Computed values

Task: estimate the DFT-r2SCAN result for niobium replacing barium in tetragonal TiBaO3 (remark: the perfect host is probably unstable at 0 K).
Answer: nearest-neighbour distance d_NN of Nb (neighbour: O), charge +3 1.92 Å, Nb displacement from the ideal lattice site, charge state +3 0.98 Å, nearest-neighbour distance d_NN of Nb (neighbour: O), charge +2 1.97 Å and Nb displacement from the ideal lattice site, charge state +2 0.94 Å